Simulation summary

At the r2SCAN level, B4F16KRb3 in P-4m2 shows a theoretical Eg of 8.8 eV.
At the r2SCAN+rVV10 level, As2Bi4S3 in Pnma shows a theoretical direct gap Eg^dir of 0.83 eV.
At the r2SCAN level, YMn2GaZr2N6 in Cm shows a heat of formation of -1.2 eV atom⁻¹.
At the r2SCAN level, Sr3Cu2O4 in Cmcm shows a heat of formation of -2.2 eV atom⁻¹.
According to r2SCAN, Co3MgZn2 in P4/mmm has a cell volume per atom of 13 A^3/atom.
At the r2SCAN+rVV10 level, B2F5O2Sb in P1 shows a bulk elastic modulus of 19 GPa.
At the r2SCAN+U level, AlFeIn2O6 in P-6m2 shows an energy lowering from the most stable collinear to a spiral spin structure of 14.0 meV per magnetic atom, a spin-spiral rotation angle per unit length of 742 ° per nm, a spin-spiral wavelength λ of 5 Å and a deviation from collinearity of the nearest mutually rotated spins in the spin spiral of 60 deg.
At the r2SCAN+U level, SrMgHf2O6 in P21/m (no spin) shows a D_calc of 7.22 g cm⁻³.
According to r2SCAN, O6S2Sr4 in P1 has a D_calc of 3.91 g cm⁻³, an E_compound − E_competing phases of 112 meV per atom and an atomisation energy per atom of 5.01 eV atom⁻¹.
According to r2SCAN+U, Mn2O5Y2 in I4/mmm has a largest atom-resolved magnetic moment of 4.06 μB, a saturation magnetic polarisation Js of 0.00 T and an energetic preference for ferromagnetism over the lowest-lying alternative ordering of -89 meV per magnetic atom.
At the r2SCAN level, Ca2MgMn2O2P2 in I4/mmm shows a D_calc of 3.60 g cm⁻³ and an atomisation energy per atom of 4.51 eV atom⁻¹.
At the r2SCAN+DMFT at 600 K with a fixed double counting, paramagnetic level, Mn8Nb3Sn4Ta in Pm-3m (double counting: fixed, bands: r2scan, kelvin: 600) shows a DMFT gap in the paramagnetic phase of 0.0 eV, a maximum single-axis long-lived local moment of the paramagnetic phase from DMFT of 0.53 μB and a highest DMFT-calculated instantaneous local moment along the quantization axis of 1.93 μB.
At the HSE06 level, CuLaSSe in Pmmn shows a theoretical Eg of 0.2 eV.
At the r2SCAN level, FeK2Te2 in Ibam shows a total magnetic moment per atom of 0.0 μ_B/atom.
According to r2SCAN, O2Zr in P6_3/mmc has a D_calc of 6.50 g cm⁻³, an E_compound − E_competing phases of 577 meV per atom and an atomisation energy per atom of 6.96 eV atom⁻¹. In the lab, O2Zr (phase not stated) shows a density of 5.73 g/cm³ (298 K) and a cohesive energy of 7.7 eV per atom (heat of atomization, solid oxide).
At the r2SCAN+U+rVV10 level, Ni2O5Sn in Cc shows a cell volume per atom of 10 A^3/atom.